[LAK on r²SCAN geometries] amorphous InGaZnO4 (cooled at 270 K/ps), H atom (neighbours Zn at 1.72 Å (which has 3 O), Zn at 1.73 Å (3 O); nearest O at 2.54 and 2.77 Å) at an O vacancy holding one H (charge 0; as H on metal; the missing O was bonded to 1 In, 1 Ga and 2 Zn; nearest metals Ga at 1.8 Å, Zn at 1.9 Å, Zn at 2.2 Å, In at 2.4 Å and Zn at 3.4 Å) (remark: not checked against measurements; a learned potential made the glass; it may ionize in a larger cell; this form is never the stable one in HSE06): isotropic ¹H hyperfine coupling = 103 MHz, principal ¹H hyperfine value (smallest in size) = 99.0 MHz, principal ¹H hyperfine value (middle in size) = 101 MHz, principal ¹H hyperfine value (largest in size) = 110 MHz
[r2SCAN] amorphous In-Ga-Zn oxide (In:Ga:Zn = 1:1:2), H atom (neighbours Ga at 1.51 Å (which has 3 O), Zn at 2.15 Å (4 O); nearest O at 2.14 and 2.47 Å) at an O vacancy with one H 3.4 Å away (charge 0; as H on metal; the missing O was bonded to 2 Ga and 1 Zn; the metals nearest to the vacant site are Ga at 1.3 Å, Ga at 2.0 Å, Zn at 2.6 Å, Zn at 3.1 Å and Zn at 3.4 Å) (remark: not checked against measurements; a learned potential made the glass; this form is never the stable one in HSE06): isotropic ¹H hyperfine coupling = 4.6 MHz, principal ¹H hyperfine value (smallest in size) = 3.1 MHz, principal ¹H hyperfine value (middle in size) = 3.8 MHz, principal ¹H hyperfine value (largest in size) = 6.9 MHz